First-principles data

DFT-r2SCAN run on CsNaPdH2 (I4mm), -0.75% biaxial strain in the (001) plane (remark: without LO-TO splitting) finished: highest-frequency Γ mode without LO–TO splitting = 1756 cm^-1
DFT-PBEsol run on Sc2Ni2Si (Immm), -1.5% biaxial strain in the (001) plane (remark: without LO-TO splitting) finished: highest-frequency Γ mode without LO–TO splitting = 420 cm^-1